Calculated properties

Calculations on the gas-phase protolysis SiHCl3 + HCOOH → SiCl3OCHO + H2 with PBE0-D3(BJ)//ωB97X-D3(BJ) (remark: the same calculation in ωB97M-V missed its lab check on activation energies) yield an enthalpy of activation at 298 K (singlet pathway, from separated reactants) of 85.3 kJ/mol.

With DFT-r2SCAN, we obtain for Fd-3m Ge_(1−x)Bi_x with x = 1.56% (6.8×10²⁰ substitutional Bi atoms per cm³) (periodic array of neutral dopants, at the undoped r2SCAN lattice, no spin-orbit coupling, conduction band edge taken at L) (remark: the same calculation in HSE06 missed its lab check; the sampled k-points may miss some valleys) a Fermi level relative to the valence band maximum of 0.817 eV, an optical band gap widening of 0.463 eV, an electron optical effective mass of 0.172 m0 and a Drude plasma frequency of 2.34 eV.

Calculations on the gas-phase dissociative ionization e⁻ + TaCl4(NHMe) → TaCl4⁺ + NHMe + 2 e⁻ with PBE0-D3(BJ)//ωB97X-D3(BJ) (remark: not checked against measurements) yield a thermodynamic threshold energy at 0 K of 10.50 eV.

With DFT-PBEsol, we obtain for Al,Sc-codoped m-HfO₂ (P21/c), 6.25% Al and 6.25% Sc per cation site, compensating V_O on 3.12% of O sites (stress-free, one quasi-random Hf28Al2Sc2O62 cell) (remark: not checked against measurements) an energy relative to the polar orthorhombic Pca2_1 phase of -54.6 meV per formula unit.

Calculations on a layer of oxygen (7.1 atoms/nm²) sandwiched between two (110) surfaces of C11b-type MoSi₂ (listed from the bottom up, close-packed rows parallel) with DFT-PBEsol (remark: the same calculation in r2SCAN missed its lab check; an idealized interface; a lower structure may exist) yield a work of separation for the easiest cleavage plane of 2.54 J/m2.

With HSE06 on r2SCAN geometries, we obtain for 4H-SiC (P63mc) with a substitutional Sb concentration of 1.0×10²¹/cm³ (2.08% of Si lattice sites) (periodic array of neutral dopants, site beside 4 C (hexagonal), at the undoped r2SCAN lattice, site symmetry 3m, no spin-orbit coupling) (remark: not checked against measurements; another form is close in energy, and other methods may prefer it) a penetration of the Fermi level into the rigid conduction band of the undoped host filled with as many electrons of 0.329 eV and a rigid-band density of states at the Fermi level of the undoped host at the same electron concentration of 6.5e+21 per eV per cm³.

Calculations on an O atom (bonded to 1 In and 3 Zn; 3.60 Å from the defect) at interstitial H (charge +1; as a hydroxyl; nearest metals Zn at 2.5 Å, Zn at 2.6 Å, In at 2.6 Å, In at 2.6 Å and In at 2.8 Å) in amorphous InGaZnO_x (In/Ga/Zn molar ratio 5/1/6) with HSE06 on r2SCAN geometries (remark: such values missed their lab check; a learned potential made the glass) yield a ¹⁷O quadrupolar coupling constant C_Q of -2.90 MHz.

Calculations on the aqueous equilibrium [Ni(H2O)6]²⁺ + CH3S⁻ ⇌ [Ni(CH3S)(H2O)5]⁺ + H2O (ligand, in any protonation state: methanethiolate) with PBE0-D3(BJ)/SMD//B3LYP-D4 with no outer waters (remark: the same calculation in ωB97M-V/SMD missed its lab check; the method's mean absolute error on like measurements is 8.8 log units) yield a log10 of the stability constant at 25 °C of 15.0.

Calculations on interstitial hydrogen in amorphous gallium zinc oxide (Ga:Zn = 1:2) (charge -1, as a hydroxyl whose O is bonded to Ga at 1.87 Å, Zn at 2.03 Å, with the next O 1.87 Å from H) with DFT-r2SCAN (remark: a learned potential made the glass; this method's wavenumbers just missed their lab check) yield an O-H stretching vibration wavenumber without anharmonic correction of 3520 cm-1, a d(O–H) of 0.976 Å and a Bader charge of the hydrogen atom of 0.60 e.

Calculations on gaseous GeCl(NMe2)2 (name: chlorobis(dimethylamido)germanium) with binary-encounter-Bethe (BEB) theory on Hartree-Fock orbitals with an ωB97M-V threshold (remark: not checked against measurements; its ionization threshold is unsure) yield a Maxwellian electron-impact ionization rate coefficient at Te = 2 eV of 6.2e-16 m³/s, a Maxwellian electron-impact ionization rate coefficient at Te = 3 eV of 4.5e-15 m³/s, a Maxwellian electron-impact ionization rate coefficient at Te = 5 eV of 2.8e-14 m³/s and a Maxwellian electron-impact ionization rate coefficient at Te = 10 eV of 1.4e-13 m³/s.

With ωB97M-V//r2SCAN+rVV10, we obtain for Ti(NMe2)4 adsorbed on fluorinated monoclinic ZrO2(-111), with 18.0 F per nm² (coverage 0.75 per nm², intact) (remark: not checked against measurements; the surface is metastable, as it has a lower form; a bond of the surface opens) a binding energy to the surface (negative if bound) of -1.31 eV.

With r2SCAN+rVV10, we obtain for H2 adsorbed on amorphous Si3N4 with 4.3 NH2 and 4.3 NH per nm², carrying the product of N-H* + MoO2Br2 → N-MoO2Br* + HBr (1.16 nm² cell) (remark: not checked against measurements; one patch of a glass that a learned potential made; the precursor's own reaction is doubtful; the slab has a lower form) an energy of molecular adsorption, with negative values meaning bound of -0.10 eV.

With rev-vdW-DF2, we obtain for an ordered monolayer of the sulfonic acid C8H18O3S (R-SO3H → RSO3* + H*, R = octyl, H* on a surface anion) on clean monoclinic HfO₂(001) (remark: this kind of calculation missed its lab check; at one density or more, includes a rearrangement of the surface) a surface coverage giving the lowest energy per molecule, out of 2.53 and 3.79 of 2.53 molecules/nm².

Calculations on the complex formed by the O self-interstitial and the O self-interstitial (Oᵢ–Oᵢ) in α-Al₂O₃ in R3̄c, #167 (in its lowest form at each charge) with DFT-HSE06 (remark: the supercell may bias an open shell's anisotropy; not checked against measurements) yield a formation enthalpy change ΔHf of the defect (q = +1, EF = E_VBM) at -1.5% hydrostatic volumetric strain of 493 meV, a formation enthalpy change ΔHf of the defect (q = +1, EF = E_VBM) at +1.5% hydrostatic volumetric strain of -484 meV, an E_form(ε_biax = +2%) − E_form(ε_biax = 0), (001) plane, q = +1, EF = EV of -948 meV, a formation energy at -1% strain under [100] uniaxial stress relative to the unstrained crystal, charge state +1, energetically most favourable orientation, Fermi level at the valence band maximum of 141 meV and a formation energy at +1% strain under [100] uniaxial stress relative to the unstrained crystal, charge state +1, energetically most favourable orientation, Fermi level at the valence band maximum of -238 meV.

With r2SCAN (VASP), we obtain for calcium on an indium site at a coherent twin boundary (CTB) on (111) in cubic InP in F4̄3m, #216 (a rotation twin, charge -1, relative to its site in the bulk on the polar fault's lower-energy side) (remark: not checked against measurements; uncertain by about 0.005 eV from the potential step across the fault) a site energy at 1.3 Å from the fault center toward the anion face (hexagonal stacking) of -0.034 eV, an E_seg (cubic stacking, 2.1 Å from the fault midplane toward the cation face) of -0.031 eV, a site energy E_site in cubic (ABC) stacking at a distance of 4.7 Å from the central plane of the fault in the anion-face direction of -0.003 eV and an E_seg (cubic stacking, 5.6 Å from the fault midplane toward the cation face) of 0.015 eV.

Calculations on the gas-phase dissociative ionization e⁻ + InH(OtBu) → In(OtBu) + H⁺ + 2 e⁻ with B2GP-PLYP-D3(BJ)//ωB97X-D3(BJ) (remark: not checked against measurements) yield a thermodynamic threshold energy at 0 K of 14.32 eV.

Calculations on ZnCl₂ on clean amorphous InGaZnO₄ (coverage 0.86 per nm², intact) with RPBE-D3//r2SCAN+rVV10 (remark: not checked against measurements; one small patch, and a learned potential made the glass) yield a binding energy to the surface (negative if bound) of -2.24 eV.

With rev-vdW-DF2, we obtain for the band of the wag of CH2 bonded to C and N (mixed with the umbrella of CH3 bonded to C; 3 modes per cell) at the reacting site after the step O-H* + Hf(NEtMe)4 → O-Hf(NEtMe)3* + HNEtMe on Si(100)-(2×1), with one OH and one H on each dimer, and every OH on the same side of the row (1.2 nm² cell) (remark: not checked against measurements; the product may have lower forms) an infrared intensity I⊥ (per cell, field perpendicular to the surface plane) of 5.4 km/mol.

With DFT-PBEsol, we obtain for O on N's site in a stack of amorphous ZrO2 between TiN(001) electrodes (in the electrode's outer plane at interface 1, at a site bonded to 5 Ti, 8.6×10¹³ per cm²) (remark: one site in one model; not checked against measurements) a formation energy with EF at the electrode Fermi level, relative to O₂ and N₂ molecules of -2.11 eV.

With rev-vdW-DF2, we obtain for SiCl₂I* -> SiClI* + Cl* on IrSi(011) with Si termination, in the b < a < c setting a length of the breaking Si-Cl bond in the transition state of 2.35 Å, a rigid-slab imaginary frequency at the first-order saddle point, given as a positive number of 7 cm-1, a total net Bader charge of the adsorbed species in the TS geometry of 0.09 e and a ZPE correction to the forward barrier of -0.02 eV.

Calculations on tetragonal Mo₅Si₃ with DFT-r2SCAN (remark: not checked against measurements) yield a total Fermi surface area, summed over both spins of 19.2 Å⁻², a Fermi velocity averaged over the Fermi surface of 3.85 ×10⁵ m/s and a g(EF), electronic density of states per atom at the Fermi level of 0.485 states/(eV atom).

Calculations on a La atom occupying a Ga lattice site (LaGa) in β-Ga₂O₃ (octahedral Ga site, neutral, averaged over directions) with PBEsol (partly with r2SCAN force constants) + T-matrix and Boltzmann transport (remark: the same calculation in r2SCAN missed its lab check) yield a lattice thermal conductivity κL (300 K, 1e17 defects/cm³) of 17.0 W/mK, a lattice thermal conductivity (LTC) with 1 × 10^18 defects/cm^3 at room temperature of 16.8 W/mK, a κ_lat(300 K) at a defect concentration of 1×10¹⁹ cm⁻³ of 15.8 W/mK, a lattice heat conductivity for 1 × 10²⁰ defects per cubic centimetre at room temperature of 11.6 W/mK and a lattice thermal conductivity (LTC) with 1 × 10^21 defects/cm^3 at room temperature of 5.17 W/mK.

With DFT-PBEsol, we obtain for wurtzite-type Al₀.₇₅Sc₀.₂₅N with lanthanum substituted on 16.7% of the cation sites ((0001) film at +3% biaxial strain, one quasi-random Al28Sc12La8N48 cell, uniform polarization reversal through the layered hexagonal structure) (remark: not checked against measurements) an energy barrier to polarisation reversal, ΔEb of 147.3 meV per formula unit, an end-point energy difference of the switching path (final minus initial) at fixed dopant arrangement of 2.0 meV per formula unit and a half the switched polarization along c of 84.3 μC/cm².

With LAK on r2SCAN geometries, we obtain for an In atom (with a share of the trapped electrons; neighbours O at 2.04, 2.17, 2.28 and 2.33 Å; nearest metal In at 2.77 Å; 4.16 Å from the defect) at interstitial H (charge -1; as a hydroxyl; nearest metals Ga at 2.5 Å, Zn at 2.7 Å, In at 2.8 Å, Ga at 3.4 Å and Zn at 3.6 Å) in amorphous In-Ga-Zn oxide (In:Ga:Zn = 1:1:4) (remark: such values missed their lab check, which had only other elements; a learned potential made the glass; metals trap two of the electrons, and in HSE06 such forms are almost never as stable as charge +1; includes a lasting rearrangement of the glass) a ¹¹⁵In nuclear quadrupole coupling constant (C_Q) of -313 MHz and an EFG tensor asymmetry of 0.20.

With PBE0-D3(BJ)//ωB97X-D3(BJ), we obtain for the gas-phase dissociative ionization e⁻ + ZrCpMe3 → ZrMe3 + Cp⁺ + 2 e⁻ (remark: not checked against measurements) a thermodynamic threshold energy at 0 K of 12.58 eV.

Calculations on the reaction Ru(PhEt)(chd)* → Ru(chd)* + PhEt* on Ru(0001) (PhEt: ethylbenzene, chd: 1,3-cyclohexadiene) with harmonic transition-state theory on rev-vdW-DF2 (remark: this method missed its lab check on barriers; the path may rise further; only an estimate, as no saddle converged) yield a decadic logarithm of the forward rate coefficient in s⁻¹ at 200 °C of -0.3, a decadic logarithm of the forward rate coefficient in s⁻¹ at 300 °C of 2.2, a decadic logarithm of the forward rate coefficient in s⁻¹ at 400 °C of 3.9, a common logarithm of the rate constant of the back reaction in s⁻¹ per site, at 300 °C and unit coverages of -20.1 and a log₁₀ of the surface reaction probability per collision from the gas phase at 300 °C of 0.0.

With a collision-limit estimate on CCSD(T)//PBE0-D3(BJ), we obtain for the gas-phase reaction SbH2(NHtBu) → SbH2 + NHtBu (remark: not checked against measurements) a log₁₀ of the upper-bound high-pressure-limit rate coefficient in s⁻¹ at 200 °C of -6.8, a log₁₀ of the upper-bound high-pressure-limit rate coefficient in s⁻¹ at 300 °C of -2.3 and a log₁₀ of the upper-bound high-pressure-limit rate coefficient in s⁻¹ at 400 °C of 0.8.

With ωB97M(2) with measured sublimation enthalpies and rev-vdW-DF2's formation energy of the solid, we obtain for the reaction 3 Al(CH3CH(CH2)CH3)3(g) + RhF6(g) → RhAl(s) + 2 AlF3(g) + 9 CH3C(CH2)CH3(g) + 9/2 H2(g) (remark: the same calculation in ωB97M-V missed its lab check) a ΔH(298 K) of reaction of -13.36 eV.

With transition-state theory on r2SCAN+rVV10, we obtain for the reaction [C2H3O2]* + Hf(NO3)4 → NO3* + [C2H3O2]Hf(NO3)3 at a full inhibitor layer of acetic acid (bound by AcOH + OH* → C2H3O2* + H2O; 3.4 per nm²), less one molecule per cell, on amorphous SiO2 with 4.1 OH per nm² (1.45 nm² cell, gas at 10 Pa) (remark: not checked against measurements; one patch of a glass that a learned potential made; the slab has a lower form; with estimated vibrations) a log10 of net reaction events per site per second at 150 °C, disregarding competing reactions of -11.5, a log10 of net reaction events per site per second at 250 °C, disregarding competing reactions of -8.5 and a log10 of net reaction events per site per second at 350 °C, disregarding competing reactions of -7.6.

Calculations on SiHOCH(CH₂N(CH₃)₂)(CH₃) adsorbed on the Si-terminated (111) surface of NiSi₂ with optB88-vdW//rev-vdW-DF2 (remark: the same calculation in rev-vdW-DF2 missed its lab check) yield a ΔEf (references: CH₄(g), NH₃(g), H₂O(g), SiH₄(g), H₂(g)) of 2.82 eV.

Calculations on *SiFI → *SiF + *I on NbSi₂(101̄2) (Si-terminated) with harmonic transition-state theory on optB88-vdW//rev-vdW-DF2 (remark: the same calculation in rev-vdW-DF2 missed its lab check on barriers) yield a decadic logarithm of the forward rate coefficient in s⁻¹ at 200 °C of 11.6, a decadic logarithm of the forward rate coefficient in s⁻¹ at 300 °C of 11.7, a decadic logarithm of the forward rate coefficient in s⁻¹ at 400 °C of 11.8 and a common logarithm of the rate constant of the back reaction in s⁻¹ per site, at 300 °C and unit coverages of 4.5.

Calculations on NO* on Al-terminated RuAl(100) with RPBE//rev-vdW-DF2 (remark: the same calculation in rev-vdW-DF2 missed its lab check) yield a ΔE_ads (negative for stable adsorption) of -2.51 eV and a formation energy referenced to gas-phase NH₃, H₂O and H₂ of 1.59 eV.